compound; symmetry; case; theory; result
2H-AgGaO2; P63/mmc; electrons; HSE06+SOC; "highest power factor over relaxation time (300 K) 2.7 ×10¹⁰ W/(m K² s); highest power factor over relaxation time (600 K) 7.6 ×10¹⁰ W/(m K² s); highest power factor over relaxation time (900 K) 13 ×10¹⁰ W/(m K² s)"
WBi14O24; #1; -; r2SCAN; static dielectric constant 25.3